Simulation summary

1. WCuSi₂ [C2/m]: r2SCAN meta-GGA heat of formation -0.2 eV/atom